Simulation summary

a 2-atom Ag cluster on bare cubic TaN(100), distorted, lowest flat-lying form by DFT-PBEsol (remark: a soft, vacancy-free slab, unlike the real crystal) → shortest Ag-Ag internuclear distance in the cluster 2.73 Å, minimum distance to surface N atoms 2.82 Å, net Bader charge of the cluster -0.56 e, net Hirshfeld spin moment of the cluster 0.0 μB, adhesion energy of the cluster to the support, without cluster relaxation energy (positive = attractive) 2.43 eV
Ag_3 supported on non-terminated Si(100) with a p(2×2) buckled-dimer structure, lowest-energy 2D structure, lying flat by r²SCAN+rVV10 (remark: may include a change of the surface itself) → shortest Ag-Ag internuclear distance in the cluster 2.73 Å, minimum distance to surface Si atoms 2.49 Å, net Bader charge of the cluster 0.05 e, net Hirshfeld spin moment of the cluster 0.0 μB, adhesion energy of the cluster to the support, without cluster relaxation energy (positive = attractive) 6.03 eV